First-principles data

DFT-PBEsol run on polar orthorhombic (Pca21) Hf0.5Zr0.5O2 with Ba on 3.12% of the cation sites and compensating vacancies on 1.56% of the O sites, (111) film at +2% biaxial strain, one quasi-random Zr16Hf15BaO63 cell, uniform polarization reversal with the polar and spacer layers swapping roles (remark: the same calculation in r2SCAN+rVV10 missed its lab check; another path to the same state is lower; real films switch at far lower fields) finished: intrinsic coercive field from the path's steepest slope (forward) = 11.7 MV/cm, intrinsic coercive field from the path's steepest slope (backward) = 11.5 MV/cm
r2SCAN molecular dynamics run on bare p(2×2) buckled-dimer (100) surface of germanium modified by adding 3.1 HF per square nanometer, recoil ejection of H from the surface, single trajectory, H bonded to 1 surface Ge atom and 0.12 Å lower than the highest atom, given 3.308 eV of kinetic energy along the outward normal, 1.28 nm² supercell, T = 0 K finished: gain in potential energy (at 2.27 fs) = 1.06 eV, gain in potential energy (at 5.34 fs) = 2.32 eV, gain in potential energy (at 9.99 fs) = 2.84 eV, gain in potential energy (at 16.6 fs) = 3.04 eV
ωB97X-D3(BJ) run on the reactant complex of the gas-phase protolysis Pt(CH3)F(CO)2 + HF → PtF2(CO)2 + CH4, singlet finished: entropy at 298 K and 1 bar relative to the separated reactants = -122.5 J/(mol K), F-H distance (additional bond between the two reactants) = 1.51 Å, F-H Mayer bond order (additional bond between the two reactants) = 0.14, total Hirshfeld charge on the first reactant's atoms = 0.15 e
HSE06 on r2SCAN geometries run on In-Zn-O in the amorphous phase (In:Zn at. ratio 1:1), In atom (bonded to 6 O; 2.95 Å from the defect) at interstitial H (charge +1; as a hydroxyl; nearest metals Zn at 2.5 Å, Zn at 2.5 Å, In at 2.7 Å, In at 3.0 Å and In at 3.0 Å) (remark: such values missed their lab check, which had only other elements; a learned potential made the glass) finished: quadrupole coupling C_Q of ¹¹⁵In = -183 MHz
RPBE//rev-vdW-DF2 run on CH3C(O)CHC(CH2)O* dissociation to CH3CCHC(CH2)O* and O* on NiSi(010) with mixed Ni/Si termination (indexed with b < a < c) finished: activation barrier from the adsorbed reactant = 1.47 eV
LAK on r2SCAN geometries run on titanium-doped 4H-SiC (P6_3mc) containing 1.3×10²¹ cm⁻³ of substitutional Ti_C (2.78% of that sublattice), ordered array of neutral impurities on quasi-cubic (k) sites, 4 nearest-neighbor Si, pure host's r2SCAN lattice, local symmetry C1h, spin-orbit coupling neglected (remark: not checked against measurements) finished: number of free carriers per dopant in the host's bands = 0.00
DFT-r2SCAN run on BaF2 [Fm-3m], (100) surface, fluorite-type structure, 15.5 Å slab, relaxed in the 1×1 cell, a cut that shares one atomic plane's atoms between the two sides, with F outermost on both sides (remark: may be a surface state) finished: depth of the highest filled level below the vacuum level = 7.63 eV
r2SCAN+rVV10 run on perovskite SrHfO3 supercell of 8 formula units with 2 Sr replaced by Na and 1 O removed, lowest-energy ordering sampled, stress-free Pm structure, pseudocubic axes labeled so that a ≤ b ≤ c (remark: this method missed its lab check; its force constants are noisier than usual) finished: soft-mode frequency along a = 72 cm-1, soft-mode frequency along b = 211 cm-1, soft-mode frequency along c = 95 cm-1, soft-mode share of the ionic permittivity along a = 0.12, soft-mode share of the ionic permittivity along b = 0.10, soft-mode share of the ionic permittivity along c = 0.12
r2SCAN+rVV10//rev-vdW-DF2 run on reaction MoH2Cp2(g) + 2 SiH3CH3(g) → MoSi2(s) + CpH(g) + 7/2 C2H2(g) + 11/2 H2(g) (remark: this method missed its lab check, putting depositions too far uphill) finished: electronic reaction energy = 8.41 eV, reaction free energy with each gas at 1 bar (200 °C) = 3.21 eV, reaction free energy with each gas at 1 bar (300 °C) = 2.27 eV, reaction free energy with each gas at 1 bar (400 °C) = 1.33 eV
DFT-PBEsol run on diffusion of the pair of substitutional As and a vacancy on Si sites in bulk C11b WSi2 (remark: not checked against measurements) finished: migration barrier = 0.99 eV
RPBE//rev-vdW-DF2 run on reaction Ru(dmpd)2* + O* → Ru(dmpd)* + CH3C(CH2)CHC(CH2)(CH3)O* on Ru(10-15) precovered with 5.9 O per nm², 1.69 nm² cell, dmpd: 2,4-dimethylpentadienyl (remark: the layer rearranges into a higher form than its reference, and a lower one may exist; the search may have missed a lower arrangement of the layer; DFT didn't follow the whole path; it binds differently on the clean surface; the clean surface's cell may differ in width; the clean surface's value is doubtful) finished: energy of the transition state less that on the clean surface, both relative to the gas = 1.99 eV
DFT-PBEsol run on Mg solute at the Ru(0001)∥bcc-Ta(110) CSL interface, 1 solute per 0.76 nm², 6:5 surface unit cell match, twist angle 19.5°, Ta strain 0.2% and -1.8% (remark: the same calculation in r2SCAN missed its lab check; an idealized interface, with no sites tried inside the Ta; the conductor would break within itself first) finished: Rice-Wang change in the work of separation per solute atom (negative if embrittling) (solute on the Ru fracture surface) = -1.48 eV
harmonic transition-state theory on rev-vdW-DF2 run on loss of one H atom from adsorbed NH3 to the Mo(321) surface, leaving NH2* and H*, at a (CH3)3CN precoverage of 3.0 per nm², periodic surface cell of 1.67 square nanometres (remark: this method missed its lab check on clean surfaces' barriers; the layer rearranges into a lower form than its reference; the layer has a lower arrangement that the search missed; counts from the reactant's rearranged layer; the top may be too high, as its layer is in a higher form than the reactant's; the search may have missed a lower arrangement of the layer) finished: log10 of the forward rate constant in s⁻¹ (200 °C) = 6.9, log10 of the forward rate constant in s⁻¹ (300 °C) = 7.9, log10 of the forward rate constant in s⁻¹ (400 °C) = 8.6
r2SCAN+rVV10 run on isolated Co adatom on Cu(111) covered with 0.25 ML of N (remark: not checked against measurements; the adatom is metastable, as it's lower once it enters or rearranges the surface; it may sink or react before it hops; functionals disagree on its spin; the added element's arrangement is assumed) finished: hopping diffusion barrier in the easiest direction = 0.848 eV
transition-state theory with Eckart tunneling on ωB97M-V//ωB97X-D3(BJ) run on gas-phase oxidative addition Rh(C2H4)(acac) + N2H4 → Rh(C2H4)(acac)(NH2)2, acac: acetylacetonate (remark: this method missed its lab check on rates; spin-contaminated; may be far slower at low pressure) finished: log10 of the reaction probability per collision (100 °C, high-pressure limit) = -12.8, log10 of the reaction probability per collision (200 °C, high-pressure limit) = -11.3, log10 of the reaction probability per collision (300 °C, high-pressure limit) = -10.3, log10 of the reaction probability per collision (400 °C, high-pressure limit) = -9.5
DD-r2SCAN run on 4H-SiC [P63mc], arsenic-on-silicon substitution adjacent to a silicon vacancy (AsSi–VSi), one Si(h) and one Si(k) site, total magnetic moment 3 μB in charge state 0 and 2 μB in charge state -1, metastable configuration for charge -1 (remark: the same atoms are lower as another defect; the spin is unsure; such barriers missed their lab check, and real ones can be far lower) finished: Marcus capture barrier (electron capture at charge 0) = 0.92 eV, Marcus capture barrier (hole capture at charge -1) = 2.37 eV